First-principles data

With HSE, we obtain for KLiCu2Br4 (I222) a minimum optical phonon frequency ω_min at the Γ point (imaginary modes negative) of 32.18 cm⁻¹.
With GGA-PBEsol, we obtain for BeZn3Te4 (P-4m2) ((100) in-plane biaxial strain of -2.4%) a minimum optical phonon frequency ω_min at the Γ point (imaginary modes negative) of 45.87 cm⁻¹, a mean clamped-ion dielectric constant of 8.644 and a polarization-averaged long-wavelength refractive index of 2.940.
With GGA-PBEsol, we obtain for NaAlAsH (P6_3mc) a minimum optical phonon frequency ω_min at the Γ point (imaginary modes negative) of 58.40 cm⁻¹, a mean clamped-ion dielectric constant of 6.675, a polarization-averaged long-wavelength refractive index of 2.584 and a refractive index difference n_e − n_o of -0.497.
With r²SCAN, we obtain for SrCaCdAsSb (Cmc21) (-2% uniaxial strain along [100]) a minimum optical phonon frequency ω_min at the Γ point (imaginary modes negative) of 52.05 cm⁻¹.
With MACE-MPA-0 (machine-learned potential), we obtain for NiRh2 (Immm) a minimum optical phonon frequency ω_min at the Γ point (imaginary modes negative) of 130.6 cm⁻¹.
Calculations on PdNi2Ge4 (R-3m) with GGA-PBEsol yield a minimum optical phonon frequency ω_min at the Γ point (imaginary modes negative) of 81.34 cm⁻¹.
Calculations on ZrTa2Rh9 (P-3m1) with PET-OMat-S (machine-learned potential) yield a minimum optical phonon frequency ω_min at the Γ point (imaginary modes negative) of 94.50 cm⁻¹.
Calculations on BaPt4O8 (R-3m) with PET-OMat-S (machine-learned potential) yield a minimum optical phonon frequency ω_min at the Γ point (imaginary modes negative) of -315.4 cm⁻¹.
Calculations on BaSrGe (F-43m) (constrained to the BaSrSi lattice) with GGA-PBEsol yield a minimum optical phonon frequency ω_min at the Γ point (imaginary modes negative) of 97.57 cm⁻¹.
Calculations on Pb3CdSeTe3 (Amm2) with DFT-LDA yield a minimum optical phonon frequency ω_min at the Γ point (imaginary modes negative) of 29.63 cm⁻¹.
With PET-OMAD-S (machine-learned potential), we obtain for Hg3S2Te (Imm2) a minimum optical phonon frequency ω_min at the Γ point (imaginary modes negative) of 17.30 cm⁻¹.
Calculations on RuIr5 (Cmmm) with r²SCAN yield a minimum optical phonon frequency ω_min at the Γ point (imaginary modes negative) of 126.8 cm⁻¹.